Calculated properties

At the rev-vdW-DF2 level, an adlayer of CH2CHCHCH2 on Ru(10-11) (0.93 nm² cell) shows a work function (1.1 per nm²) of 4.36 eV, a mean Bader charge per adsorbate (1.1 per nm²) of -0.51 e, a work function (2.2 per nm²) of 3.84 eV, a mean Bader charge per adsorbate (2.2 per nm²) of -0.57 e, a work function (3.2 per nm²) of 3.73 eV and a mean Bader charge per adsorbate (3.2 per nm²) of -0.59 e.
According to r2SCAN+rVV10, Rh on Ag(110) in pseudomorphic registry (film thickness of 3 monolayers) has a work function of 4.64 eV, a shortest distance from the first layer to substrate Ag of 2.82 Å, a Bader charge per atom of the first layer of -0.03 e, a magnitude of the top layer's Hirshfeld spin moment per atom of 1.42 μB and a top layer's d-band centre relative to the Fermi level of -1.71 eV.
At the rev-vdW-DF2 level, CHC(ads) on RuSi(110) (CsCl structure type), mixed Ru–Si termination (0.97 nm² of surface per periodic cell) shows a work function (5.1 per nm²) of 4.07 eV, a mean Bader charge per adsorbate (5.1 per nm²) of -1.22 e, a work function (6.2 per nm²) of 3.99 eV, a mean Bader charge per adsorbate (6.2 per nm²) of -1.30 e, a work function (7.2 per nm²) of 3.77 eV and a mean Bader charge per adsorbate (7.2 per nm²) of -1.14 e.
At the rev-vdW-DF2 level, an adlayer of SiH3 on Si/Ti-terminated C54-TiSi2(131) (axes a < b < c) (1.11 nm² cell) shows a work function (6.3 per nm²) of 4.53 eV, a mean Bader charge per adsorbate (6.3 per nm²) of -0.22 e, a work function (8.1 per nm²) of 4.54 eV and a mean Bader charge per adsorbate (8.1 per nm²) of -0.17 e.
At the r2SCAN+rVV10 level, a full inhibitor layer of thiophene (bound by thiophene → C4H4S*) on clean (110) surface of tungsten (lateral cell area 1.48 nm², 2.7 molecules per square nanometre) shows a work function of 3.56 eV.
At the RPBE on rescaled r2SCAN geometries level, a free-standing 1.04 nm thick (100) film of RuAl (Pm-3m) (7 atomic layers, both faces Al-terminated, with 5.6 F atoms/nm² adsorbed in an ordered layer on the top face) (remark: this method missed its lab check on elements' work functions) shows a work function (mean of the top and bottom faces) of 4.60 eV.
At the rev-vdW-DF2 level, SiF adlayer on the Ir(211) surface (1.09 nm² of surface per periodic cell) shows a work function (0.9 per nm²) of 5.71 eV, a mean Bader charge per adsorbate (0.9 per nm²) of 0.82 e, a work function (3.7 per nm²) of 6.05 eV, a mean Bader charge per adsorbate (3.7 per nm²) of 0.87 e, a work function (4.6 per nm²) of 6.15 eV and a mean Bader charge per adsorbate (4.6 per nm²) of 0.88 e.
At the rev-vdW-DF2 level, an adlayer of CN on Si-terminated NiSi2(111) (1.15 nm² cell) (remark: the surface itself rearranges; may be far too high, as forms that rebuild the surface were set aside) shows a work function (15.6 per nm²) of 8.45 eV and a mean Bader charge per adsorbate (15.6 per nm²) of -1.42 e.
At the r²SCAN level, a free-standing 1.42 nm thick (110) film of NiAl (nickel monoaluminide) (Pm-3m) (7-atomic-layer-thick film) (remark: this method missed its lab check on elements' work functions) shows a work function of 4.84 eV.
At the rev-vdW-DF2 level, an adlayer of SiF on Si-terminated IrSi(011) (axes b < a < c) (1.57 nm² cell) shows a work function (10.2 per nm²) of 6.33 eV and a mean Bader charge per adsorbate (10.2 per nm²) of 0.32 e.
According to rev-vdW-DF2//r2SCAN+rVV10, O/TiN(100) with 1.4 O atoms nm⁻² adsorbed on the originally clean surface (simulation cell with a 0.71 nm² cross-section parallel to the surface) (remark: a rebuilt layer, which a real surface needn't reach) has a work function of 4.51 eV and a change in work function from the unmodified surface of 1.33 eV.
According to r2SCAN+rVV10, pseudomorphic Al on bare WC(0001), ending in W (1 monolayer) has a work function of 4.33 eV, a shortest distance from the first layer to substrate W of 2.80 Å, a Bader charge per atom of the first layer of 0.36 e and a magnitude of the top layer's Hirshfeld spin moment per atom of 0.22 μB.
According to RPBE on rescaled r2SCAN geometries, a free-standing 1.89 nm thick (111) film of Al<sub>3</sub>Sc (scandium trialuminide) (Pm-3m) (slab of 8 atomic layers, ordered N adlayer (3.5 atoms/nm²) on the top surface) (remark: this method missed its lab check on elements' work functions) has a work function (mean of the top and bottom faces) of 4.38 eV.
At the r²SCAN level, a free-standing 1.46 nm thick (100) film of PtAl (P2<sub>1</sub>3) (12-atomic-layer slab, Al/Pt termination on both sides, each cut 0.92 Å above the adjacent Al/Pt layer) (remark: this method missed its lab check on elements' work functions) shows a work function of 4.49 eV.
According to rev-vdW-DF2, a Cp overlayer on the (321) face of molybdenum (1.67 nm² of surface per periodic cell) has a work function (0.6 per nm²) of 4.13 eV, a mean Bader charge per adsorbate (0.6 per nm²) of -0.50 e, a work function (1.2 per nm²) of 3.86 eV, a mean Bader charge per adsorbate (1.2 per nm²) of -0.77 e, a work function (1.8 per nm²) of 3.62 eV and a mean Bader charge per adsorbate (1.8 per nm²) of -0.88 e.
According to rev-vdW-DF2, C-covered TaSi<sub>2</sub>(10-12) surface with Si termination (atomic C adlayer) (1.53 nm² of surface per periodic cell) (remark: the surface itself rearranges) has a work function (5.9 per nm²) of 4.85 eV, a mean Bader charge per adsorbate (5.9 per nm²) of -1.95 e, a work function (10.5 per nm²) of 4.53 eV and a mean Bader charge per adsorbate (10.5 per nm²) of -2.07 e.